Compound, Symmetry, System, Functional, Remark, Result
"methylated amorphous SiO2 as a model for SiOCH, with 2.8 Si–CH3 nm⁻² and 1.4 OH nm⁻²", -, "reaction O-H* + GeCl4 → O-GeCl3* + HCl, lateral cell area: 1.45 nm²", ωB97M-V//r²SCAN+rVV10 with a CCSD(T) cluster correction, not checked against measurements; one patch of a glass that a learned potential made; the slab may have a lower form, "reaction energy to the adsorbed products, relative to the separated reactants -0.37 eV; reaction energy from the separated reactants to the separated products -0.09 eV; desorption energy of the gaseous by-product 0.29 eV"
the gas-phase ion-pair formation e⁻ + YMeCl2 → YCl2⁺ + CH3⁻ + e⁻, -, -, r²SCAN-D4//ωB97X-D3(BJ), not checked against measurements, 0 K thermochemical limit for the reaction 9.37 eV
CH2NCH2* fragmentation step giving CH2N* + CH2* on a TiN(100) slab with an N/Ti mixed termination, -, -, rev-vdW-DF2, -, "C–N distance in the transition state, breaking bond 2.32 Å; TS imaginary mode frequency with a frozen slab (absolute value) 303 cm-1; net QTAIM charge on the adsorbate in the transition state -0.94 e; ΔE_ZPE‡ for the forward reaction -0.15 eV"
TiAs2, Pnnm, "r2SCAN structure, axes c < a < b", DFT-r2SCAN, -, a-axis ρ₀λ figure of merit in the constant-mean-free-path approximation 115 ×10⁻¹⁶ Ω m²; ρ₀λ product along b (constant mean free path approximation) 42.7 ×10⁻¹⁶ Ω m²; c-axis ρ₀λ figure of merit in the constant-mean-free-path approximation 58.5 ×10⁻¹⁶ Ω m²; resistivity-mean free path product ρλ in the constant-λ approximation (from the orientationally averaged conductivity) 61.0 ×10⁻¹⁶ Ω m²
"MFM capacitor at V = 0 (film: Pca21 Hf0.5Zr0.5O2 (001), both electrodes: Mo (110))", -, "8 cation planes thick, ordered alloy, bcc Mo strained to fit the film, single domain, polarization counted from cubic fluorite, with Si in place of all the outermost cations at its top interface, polarized away from the top interface", PBEsol on r²SCAN+rVV10 geometries, not checked against measurements, change in electron barrier height at the top interface relative to the stoichiometric interface -0.11 eV
gaseous Co(OAc), -, name: (acetato)cobalt, ωB97M-V//ωB97X-D3(BJ), -, proportion of Co 3d character in the vertically ionised molecular orbital 77 %; proportion of Co 4s character in the vertically ionised molecular orbital 20 %; r_rms of the orbital vacated on vertical ionisation 1.1 Å
a-In–Ga–Zn–O with cation ratio In:Ga:Zn = 5:1:6, -, "Zn atom (bonded to 4 O; 3.79 Å from the defect) at interstitial H (charge -1; as a hydroxyl; nearest metals In at 2.6 Å, In at 2.7 Å, In at 2.7 Å, Zn at 2.8 Å and Ga at 2.9 Å)", DFT-r2SCAN, "not checked against measurements; a learned potential made the glass; metals trap two of the electrons, and in HSE06 such forms are almost never as stable as charge +1; includes a lasting rearrangement of the glass; without the cell's charged background, about 0.2 eV higher per unit of positive charge; with the core hole its sign may differ", initial-state Zn 1s core-level shift (CLS) from the mean Zn binding energy in the defect-free film 0.23 eV; initial-state Zn 1s core-level shift (CLS) from the same atom's binding energy in the pristine structure -0.02 eV
"H_i defect in amorphous In-Zn oxide, cation ratio In:Zn = 1:2", -, "Fermi level at the conduction band edge, relative to ½H2", HSE06 (relaxed in HSE06), a learned potential made the glass; not checked against measurements, "standard deviation over samples of the formation energy at the most stable site, charge +1 0.13 eV; standard deviation across samples of the formation energy at the most stable site in charge state -1 (hydride only for charge -1) 0.13 eV"
TS of the protolysis ZrF4(g) + HI(g) → ZrF3I(g) + HF(g), -, reaction path with spin multiplicity 1, ωB97X-D3(BJ), -, absolute value of the imaginary frequency 636 cm-1; Σq_Hirshfeld (atoms of reactant 1) -0.08 e
neutral Al atom interacting with a neutral Ti atom in vacuum, -, "lowest state found, impact parameter b = 0, vs. Ecm", scalar-relativistic ωB97M-V, not checked against measurements, distance of closest approach at 1 eV 1.952 Å; distance of closest approach at 3 eV 1.765 Å; distance of closest approach at 10 eV 1.461 Å; distance of closest approach at 30 eV 1.196 Å; distance of closest approach at 100 eV 0.921 Å; distance of closest approach at 300 eV 0.650 Å
surface formed by adsorbing 8.7 HF per nm² on hydroxylated MgO(111) with 13.1 bridging OH groups per nm², -, "removal of one surface atom as H2O(g), lateral cell area of 0.92 nm²", r²SCAN+rVV10, "not checked against measurements; a rebuilt layer, which a real surface needn't reach; an upper bound", "ΔE_rem (minimum over sites found, any ligands supplied by the surface) 1.00 eV"
aqueous [Ni(S2O3)(H2O)5], -, "octahedral, triplet, ligand bound by 1 S; ligand, in any protonation state: thiosulfate", ωB97M-V/SMD//B3LYP-D4 with no outer waters, -, IAO charge on Ni 1.33 e; S2O3 ligand group charge from intrinsic atomic orbital analysis -1.61 e; mean IAO partial charge on the H₂O ligands 0.06 e; intrinsic atomic orbital (IAO) charge of the most positive hydrogen 0.433 e; spin density condensed to the nickel atom 1.75
V_O near the m-HfO2(001)/a-SiO2 interface, -, "0.6 Å into the amorphous SiO2 from interface 1, total charge 0, reaction: the O vacancy + H2 → 2 H on its cations", RPBE + transition-state theory with a kT/h prefactor, one path at one site in one model; not checked against measurements, "log10 kf (kf in s⁻¹, ZPE-corrected) at 125 °C 9.0; log10 kf (kf in s⁻¹, ZPE-corrected) at 400 °C 10.8; log10 kr (s⁻¹, ZPE-corrected, T = 125 °C) -8.9; log10 kr (s⁻¹, ZPE-corrected, T = 400 °C) 0.3"
Chevrel-phase LaMo6S8, -, after r2SCAN structural relaxation, r²SCAN + SOC + Boltzmann transport with a constant mean free path, the same calculation in r2SCAN missed its lab check; so anisotropic that a polycrystal's value can lie far from the mean, "normal Hall coefficient at 295 K (low field along a, negative for n-type conduction) 8.48 ×10⁻¹⁰ m³/C; ordinary Hall resistivity per unit field ρH/B at 295 K for weak B along c (negative for electron-like conduction) 25.5 ×10⁻¹⁰ m³/C; ordinary Hall effect (OHE) coefficient averaged over orientations at 295 K (weak field, negative for electrons) 14.2 ×10⁻¹⁰ m³/C"
"dissociative attachment of a free electron to InFI (gas phase, products InF⁻ and I)", -, -, ωB97M-V//ωB97X-D3(BJ), not checked against measurements, 0 K thermochemical limit for the reaction 0.47 eV
an O vacancy near the interface of amorphous HfO2 on amorphous In2O3, -, "5.4 Å into the amorphous HfO2 from interface 1, total charge +2, reaction: H in the O vacancy + H on a nearby anion → the vacancy + H2", HISS + transition-state theory with a kT/h prefactor, "one path at one site in one model; an end point may not be fully relaxed; may include a change elsewhere in the stack; more than one step, with one saddle converged; not checked against measurements", "log10 kf (kf in s⁻¹, ZPE-corrected) at 125 °C -3.3; log10 kf (kf in s⁻¹, ZPE-corrected) at 400 °C 3.5; log10 kr (s⁻¹, ZPE-corrected, T = 125 °C) 8.1; log10 kr (s⁻¹, ZPE-corrected, T = 400 °C) 10.3"